DFT results

| Crystal | Symmetry | Case | Theory | Remark | Result |
|---|---|---|---|---|---|
| Mg2Sr5Ba5 | C2/m | neutral Ba monovacancy (V_Ba) (next to 4 Ba and 8 Sr), supercell of 36 atoms | r2SCAN | - | near-Fermi-level density of states (DOS, window half-width ≈ 0.4 eV) 1.330 states/eV per atom |
| Co8ScMo3 | C2 | dopants on mutually distant sites | TASK | doubtful | near-Fermi-level density of states (DOS, window half-width ≈ 0.4 eV) 0.915 states/eV per atom; spin polarization ratio near the Fermi energy -11.33 %; net μ_spin per cell 17.38 Bohr magnetons; highest spin moment of any atom 1.930 Bohr magnetons |
| Y2PTe | R-3m | - | HSE06 | - | near-Fermi-level density of states (DOS, window half-width ≈ 0.4 eV) 0.314 states/eV per atom |
| BiGaSr4 | C2/c | Bi-site Pb (Pb_Bi), 1 of 4 replaced | HSE06 | - | near-Fermi-level density of states (DOS, window half-width ≈ 0.4 eV) 0.532 states/eV per atom |
| Ga4Au2YCa | Amm2 | Ca-site Ti (Ti_Ca), 1 of 4 replaced | r2SCAN | - | near-Fermi-level density of states (DOS, window half-width ≈ 0.4 eV) 0.329 states/eV per atom |
| La3Co2Ni4 | C2/m | Y substituting for La (site 2 of 2), 1 in 9 | PBEsol | - | near-Fermi-level density of states (DOS, window half-width ≈ 0.4 eV) 0.901 states/eV per atom |
| NbCs2Cl4Br2 | I4/mmm | - | SG4 | - | near-Fermi-level density of states (DOS, window half-width ≈ 0.4 eV) 0.830 states/eV per atom |
| Sr2Ir4InGe3 | C222 | Cu substituting for Ge (4-fold site), 1 in 9 | LDA | - | near-Fermi-level density of states (DOS, window half-width ≈ 0.4 eV) 0.403 states/eV per atom |
| Bi2AuY | C2/m | neutral Au monovacancy (V_Au), supercell of 32 atoms | PBEsol | - | near-Fermi-level density of states (DOS, window half-width ≈ 0.4 eV) 0.465 states/eV per atom |
| Ag2CuSiS4 | I-4 | - | BEEF-vdW | - | near-Fermi-level density of states (DOS, window half-width ≈ 0.4 eV) 0.617 states/eV per atom |
| AlTiZrSc | P4/nmm | neutral Zr monovacancy (V_Zr), supercell of 32 atoms | r2SCAN+SOC | - | near-Fermi-level density of states (DOS, window half-width ≈ 0.4 eV) 1.052 states/eV per atom |
| NbTi4Hf2N7 | I4mm | - | LDA | - | near-Fermi-level density of states (DOS, window half-width ≈ 0.4 eV) 0.412 states/eV per atom |